DFT results

crystal  space group  theory  remark  result
silver copper fluoride (Ag3CuF6)  P2_1/c, no. 14  r2SCAN+U  -  first-neighbor distance r(Cu–F) 1.88 Å; first-neighbor distance r(Ag–F) 2.10 Å
cesium terbium beryllium selenide (CsTbBeSe3)  Cmcm, no. 63  HSE06 hybrid DFT  4f levels left out  calculated smallest direct gap 2.96 eV
sodium niobium selenide (NaNbSe2)  P6_3/mmc, no. 194  r2SCAN meta-GGA  -  incompressibility 68 GPa
sodium lithium cadmium chloride (Na3Li3CdCl8)  R-3m, no. 166  r2SCAN meta-GGA  -  Li NQCC (absolute value) 0.012 MHz; highest Li NQR frequency 0.006 MHz; electric field gradient V_zz at Cd 1.26 ×10²¹ V/m²; η_Q(Cd) 0.00
Zr12InAl3 intermetallic  P4/mmm, no. 123  r2SCAN meta-GGA  -  real permittivity ε′ at 633 nm 1.3; imaginary dielectric function ε_2(633 nm) 21
Cu2Sn intermetallic  Fd-3m, no. 227  r2SCAN meta-GGA  -  C_abs/V of a small sphere in water (400–700 nm) 10 μm²/μm³; C_abs/V of a small sphere in water (700–1350 nm) 3.1 μm²/μm³
Ti5Mo intermetallic  P4/mmm, no. 123  r2SCAN meta-GGA  -  plasma energy 3.74 eV; rms band velocity at the Fermi level 2.44 ×10⁵ m/s; ρ_0λ product 9.58 ×10⁻¹⁶ Ω m²; lowest Drude plasma frequency 2.39 eV; maximum plasma frequency 4.26 eV; ρλ product along the best axis 7.39 ×10⁻¹⁶ Ω m²
Zn2Fe2OTe3  P-4m2, no. 115  r2SCAN meta-GGA  -  modulus of rigidity 20.4 GPa; Young's modulus of elasticity 54.8 GPa; lateral contraction ratio ν 0.35; mass density 5.81 g cm⁻³; B 58.9 GPa; universal anisotropy index A^U 0.24